GaN, manganese–sulfur complex (MnGa–SN), charge +1, spin 2, about Cs symmetry, nucleus: Mn with 3 N at 1.90 to 1.97 Å and 1 S at 2.34 Å, part of the defect and with the most spin by DFT-HSE06 (remark: transition-metal guests' couplings missed their lab check; the orbital term is left out, and may be large) -> isotropic ⁵⁵Mn hyperfine coupling a -56.7 MHz, axial ⁵⁵Mn hyperfine coupling b (A∥ = a + 2b) 19.7 MHz
zinc-blende SiGe [F-43m], Mn on Si's site, an ordered alloy, charge -2, spin 5/2, about Td symmetry, nucleus: Mn with 4 Ge at 2.46 Å, part of the defect and with the most spin by DFT-HSE06 (remark: transition-metal guests' couplings missed their lab check; the orbital term is left out, and may be large) -> isotropic ⁵⁵Mn hyperfine coupling a -50.2 MHz, axial ⁵⁵Mn hyperfine coupling b (A∥ = a + 2b) 0.00 MHz
Si2N2O [No. 36], manganese-for-silicon substitution (MnSi), charge +1, spin 1, about C1 symmetry, nucleus: Mn with 1 O at 1.68 Å and 3 N at 1.75 to 1.76 Å, part of the defect and with the most spin by DD-PBE0 on HSE06 geometries (remark: transition-metal guests' couplings missed their lab check; the orbital term is left out, and may be large) -> isotropic ⁵⁵Mn hyperfine coupling a -85.9 MHz, axial ⁵⁵Mn hyperfine coupling b (A∥ = a + 2b) -26.7 MHz
BN [F-43m], Mn on B's site, charge +1, spin 1/2, about D2d symmetry, nucleus: Mn with 4 N at 1.75 Å, part of the defect and with the most spin by DFT-HSE06 (remark: transition-metal guests' couplings missed their lab check; the orbital term is left out, and may be large) -> isotropic ⁵⁵Mn hyperfine coupling a -53.8 MHz, axial ⁵⁵Mn hyperfine coupling b (A∥ = a + 2b) 148 MHz